Calculated properties

(V, N)-codoped Hf0.5Zr0.5O2 in the antipolar Pbca structure (6.25% cation and 3.12% anion substitution, respectively) (stress-free, one quasi-random Hf15Zr15V2O62N2 cell) was studied in r²SCAN+rVV10 (remark: not checked against measurements), where its shortest lattice parameter of the pseudocubic cell equals 4.993 Å, its middle pseudocubic lattice parameter equals 5.055 Å and its longest cell edge in the pseudocubic setting equals 5.222 Å.

the hcp Ru(0001) / Al3-terminated C15 Al2La(111) junction (listed from the bottom up, matched at 13:3 surface cells, strained by up to 1.1%, each crystal's close-packed rows turned from the last one's by 16°) was studied in RPBE (remark: the same calculation in r2SCAN missed its lab check; an idealized interface), where its interfacial work of adhesion, Al2La overlayer on Ru equals 3.12 J/m^2.

Within DFT (r2SCAN), the N_O defect in melt-quenched amorphous InGaZnO4 (quench rate: 3 K/ps) (at an O site originally bonded to Zn at 1.99 Å, In at 2.03 Å, In at 2.05 Å, Fermi level at the conduction band minimum, against ½N2 and ½O2) (remark: a learned potential made the glass; not checked against measurements, and a related check on crystals missed; one site in one model) is found to have a defect formation energy E^f[X^q] for q = +1 of 5.67 eV and a defect formation energy E^f[X^q] for q = -1 of 4.02 eV.

Within HSE06 on r²SCAN geometries, an O atom (bonded to 2 In and 2 Zn; 3.05 Å from the defect) at an O vacancy (charge 0; the missing O was bonded to 1 Ga and 3 Zn; nearest metals Ga at 1.4 Å, Zn at 1.7 Å, Zn at 2.0 Å, Zn at 2.2 Å and In at 2.9 Å) in amorphous In-Ga-Zn oxide (In:Ga:Zn = 1:1:2) (remark: such values missed their lab check; a learned potential made the glass) is found to have a C_Q (e²qQ/h) of ¹⁷O of 1.93 MHz.

Within a collision-limit estimate on PBE0-D3(BJ), the gas-phase reaction Ti(CH2tBu)Cl3 → TiCl3 + CH2tBu (remark: not checked against measurements) is found to have a log10 of an upper bound on the high-pressure rate constant in s⁻¹ at 200 °C of -2.5, a log10 of an upper bound on the high-pressure rate constant in s⁻¹ at 300 °C of 1.4 and a log10 of an upper bound on the high-pressure rate constant in s⁻¹ at 400 °C of 4.1.

Within r²SCAN+rVV10, a 6-atom Pd cluster on bare WC(0001), ending in W (lowest form found, unreacted with the surface) (remark: this method missed its lab check; a larger cell may hold a lower, longer shape) is found to have an average adatom–adatom binding energy per atom of the cluster, isolated-adatom reference (positive = attractive) of 0.17 eV, an adatom detachment energy (one atom, final state an isolated adatom) of 0.33 eV, a mean adsorption energy per atom relative to free atoms (positive = exothermic) of 5.04 eV, an energy required to break up into separate 4- and 2-atom clusters on the surface of 0.53 eV and an energy required to break up into separate 3- and 3-atom clusters on the surface of 0.49 eV.

Within optB88-vdW//rev-vdW-DF2, the reaction 39 NiSi(s) + Ni(iPr-dad)2(g) → 20 Ni2Si(s) + Si3N4(s) + 16 SiC(s) + 16 H2(g) (iPr-dad: 1,4-diisopropyl-1,4-diazabutadiene) (remark: this method missed its lab check, putting depositions too far uphill) is found to have a reaction energy (electronic) of -8.48 eV, a Gibbs free energy change at 200 °C for gaseous reactants and products each at 1 bar of -19.70 eV, a Gibbs free energy change at 300 °C for gaseous reactants and products each at 1 bar of -21.35 eV and a Gibbs free energy change at 400 °C for gaseous reactants and products each at 1 bar of -22.97 eV.

the GeH(GeH3)2–GeH3 molecule in water (before any attack on the bond shown by the dash) was studied in ωB97M-V/SMD//B3LYP-D4, where its Wiberg bond order between the central Ge and the leaving Ge equals 0.99, its IAO partial charge of the central Ge equals 0.02 e, its net atomic charge of the leaving Ge from IAO population analysis equals 0.28 e, its E_HOMO equals -9.278 eV and its lowest virtual orbital energy εL (possibly a diffuse state) equals 1.232 eV.

Within PBEsol ΔSCF on r²SCAN+rVV10 geometries, a W atom (bonded to 2 O and 2 Cl) of gaseous dichlorodioxotungsten (WO2Cl2) (isolated molecule) (remark: its lab check passed, but lacked some of these elements; less sure for a transition metal in a compound) is found to have a XPS chemical shift of W 4f7/2 vs. W bonded to 6 F in WF6(g) of -3.25 eV.

Within transition-state theory on r²SCAN+rVV10, H2 adsorbed on a full inhibitor layer of methanethiol (bound by MeSH + OH* → CH3S* + H2O; 4.5 per nm²) on amorphous Al2O3 with 7.2×10¹⁴ OH/cm² (1.11 nm² cell) (remark: this method missed its lab check on layers' densities and losses; one patch of a glass that a learned potential made; the slab has a lower form) is found to have a log10 of the desorption prefactor of the molecularly adsorbed species in s⁻¹ at 250 °C of 12.9, a log10 of the rate coefficient for molecular desorption in s⁻¹ at 150 °C of 12.9, a log10 of the rate coefficient for molecular desorption in s⁻¹ at 250 °C of 12.9, a log10 of the rate coefficient for molecular desorption in s⁻¹ at 350 °C of 12.9 and a log10 of the rate coefficient for molecular desorption in s⁻¹ at 450 °C of 12.8.

A free-standing 1.5 nm diameter [100] nanowire of NiSi (Pnma) (76 atoms per repeat, as Ni38Si38, 300 K, current along the wire) was studied in DFT (r2SCAN) (remark: not checked against measurements; the k-mesh may miscount a channel), where its ballistic conductance G with a rigid -0.2 eV shift of the Fermi level equals 7.48 G₀, its ballistic conductance G with a rigid -0.1 eV shift of the Fermi level equals 8.49 G₀, its ballistic conductance G with a rigid +0.1 eV shift of the Fermi level equals 8.28 G₀ and its ballistic conductance G with a rigid +0.2 eV shift of the Fermi level equals 7.87 G₀.

the reactant complex of the gas-phase ligand exchange Al(CH3)2Cl + Al(C2H5)3 → Al(C2H5)(CH3)Cl + Al(C2H5)2(CH3) (singlet) was studied in r²SCAN-D4//ωB97X-D3(BJ) (remark: not checked against measurements), where its 298 K enthalpy referenced to the isolated reactants equals -108.3 kJ/mol.